DFT results

Calculations on a fluorine–sulfur defect pair (Fᵢ–S_C) in 4H-CSi (4H polytype, charge 0, spin 1/2, on the hexagonal site of C, about Cs symmetry) with r2SCAN on HSE06 geometries (remark: probably depends on the cell's size) yield a net spin on all the C atoms of 0.26 electrons, a net spin on all the F atoms of 0.00 electrons, a net spin on all the S atoms of 0.02 electrons and a net spin on all the Si atoms of 0.71 electrons.